First-principles data

ZnCu3 in Pmm2; HSE06; density of states within about 0.2 eV of the Fermi level 0.229 states/eV per atom; mean Fermi velocity 10.91 10⁵ m/s
Rb2Sb2STe2Se in P1; PBEsol; mean electron mass 0.60 electron masses
Hg5STe4 in Imm2; Stillinger-Weber (force field); volume 31.7 Å³ per atom
Na3Fr2ICl4 in Cm; PET-MAD-S 1.6 (machine-learned potential); volume 33.8 Å³ per atom